Computed values

r²SCAN+D3(BJ) run on C₈H₁₀N₂ (No. 14) finished: electron effective mass = 1.61 m_e